Calculated properties

Ca₃CoRhO₆ in P1̄, at 300 K by r2SCAN+U => median mean free path of heat-carrying phonons 7.5 nm, median vg (heat carriers) 3.2 km/s, median relaxation time of heat-carrying phonons 2.1 ps
Sr₂CrN₃ in P1̄, at 600 K by r2SCAN meta-GGA => median mean free path of heat-carrying phonons 16 nm, median vg (heat carriers) 3.0 km/s, median relaxation time of heat-carrying phonons 4.4 ps